First-principles data

| crystal | space group | system | method | result | observed |
|---|---|---|---|---|---|
| tellurium(IV) oxide | Pnma, orthorhombic | - | r2SCAN | density 5.92 g/cm³; energy above competing phases 74 meV/atom; cohesive energy 3.63 eV/atom | TeO2 (P41212): cohesive energy 3.57 eV per atom (heats of formation); TeO2 (paratellurite, P41212): density 5.9 g/cm³ (single crystal, 293 K) |
| AlGa$_2$InSe$_4$ | P3m1, trigonal | - | rev-vdW-DF2 | density 4.73 g/cm³; energy above competing phases 68 meV/atom | - |
| HfAgCsS$_3$ | Cmcm, orthorhombic | - | r2SCAN+rVV10 | density 5.77 g/cm³; energy above competing phases 45 meV/atom; cohesive energy 4.67 eV/atom | - |
| In2UO6 | P-31m | - | r2SCAN | density 7.93 g/cm³; cohesive energy 5.46 eV/atom | - |
| TiCs$_2$S$_3$ | Cmcm, orthorhombic | - | r2SCAN+rVV10 | density 3.70 g/cm³; energy above competing phases -78 meV/atom; cohesive energy 4.28 eV/atom | - |
| BeBa$_3$O$_3$Te | P6$_3$/mmc, hexagonal | - | r2SCAN | density 4.83 g/cm³; energy above competing phases 18 meV/atom; cohesive energy 5.26 eV/atom | - |
| Sc$_3$PO$_3$ | P6$_3$/mmc, hexagonal | - | r2SCAN | density 3.63 g/cm³; energy above competing phases 151 meV/atom; cohesive energy 6.52 eV/atom | - |
| AlLiNa$_2$F$_6$ | I4$_1$22, tetragonal | - | r2SCAN+rVV10 | density 2.82 g/cm³; cohesive energy 4.73 eV/atom | - |
| lead dichloride | Fm-3m, cubic | - | r2SCAN+rVV10 | density 5.48 g/cm³; energy above competing phases 34 meV/atom; cohesive energy 3.34 eV/atom | PbCl2 (Pnma): cohesive energy 2.74 eV per atom (heats of formation); PbCl2 (cotunnite, Pnma): density 5.85 g/cm³ |
| AuTlSe | Cmcm, orthorhombic | - | r2SCAN+rVV10 | density 9.47 g/cm³; energy above competing phases 48 meV/atom; cohesive energy 3.20 eV/atom | - |
| Al$_4$AuPd | R-3m, rhombohedral | - | r2SCAN | density 6.46 g/cm³; energy above competing phases 15 meV/atom; cohesive energy 4.21 eV/atom; states at Fermi level 0.34 per eV per atom | - |
| Be2W2BN5 | R3m | - | r2SCAN | density 9.35 g/cm³; energy above competing phases 88 meV/atom; cohesive energy 6.29 eV/atom | - |
| Sn$_2$La$_3$Na$_3$S$_8$ | R3m, rhombohedral | - | r2SCAN | density 3.96 g/cm³; energy above competing phases 10 meV/atom; cohesive energy 4.53 eV/atom | - |
| BeTi$_2$ | I4/mcm, tetragonal | - | r2SCAN | density 4.13 g/cm³; energy above competing phases 48 meV/atom; cohesive energy 4.47 eV/atom; states at Fermi level 0.46 per eV per atom | - |
| NbNaS$_2$ | P6$_3$/mmc, hexagonal | - | r2SCAN | density 4.18 g/cm³; energy above competing phases -70 meV/atom; cohesive energy 4.79 eV/atom | - |
| Al$_2$Re | P6$_2$22, hexagonal | without spin polarization | r2SCAN | density 9.29 g/cm³; cohesive energy 5.24 eV/atom; states at Fermi level 0.518 per eV per atom | - |
| rubidium cyanate | Cmc2$_1$, orthorhombic | - | r2SCAN | density 2.78 g/cm³; cohesive energy 5.06 eV/atom | - |
| caustic soda | Cm, monoclinic | - | r2SCAN | density 2.18 g/cm³; energy above competing phases 11 meV/atom; cohesive energy 3.51 eV/atom | NaOH (Cmcm): density 2.03 g/cm³, cohesive energy 999.75 kJ/mol (298 K) |
| Mg3SbCl3 | Pm-3m | - | r2SCAN+rVV10 | density 3.05 g/cm³; energy above competing phases 134 meV/atom; cohesive energy 3.22 eV/atom | - |
| TiCs$_2$Ge$_3$O$_9$ | R32, rhombohedral | - | r2SCAN+rVV10 | density 4.35 g/cm³; energy above competing phases 25 meV/atom; cohesive energy 5.21 eV/atom | - |
| NbTaS$_4$ | P-6m2, hexagonal | - | LDA | density 6.27 g/cm³; states at Fermi level 0.82 per eV per atom | - |
| HfK$_2$O$_3$ | Cmc2$_1$, orthorhombic | - | r2SCAN+rVV10 | density 4.87 g/cm³; energy above competing phases 22 meV/atom; cohesive energy 5.60 eV/atom | - |
| Rb$_2$(NO$_2$)(OH)·H$_2$O | Pm, monoclinic | - | r2SCAN+rVV10 | density 2.92 g/cm³; energy above competing phases 59 meV/atom; cohesive energy 3.66 eV/atom | - |
| RhGaO$_3$ | R3c, rhombohedral | - | r2SCAN | density 7.22 g/cm³; cohesive energy 4.83 eV/atom | - |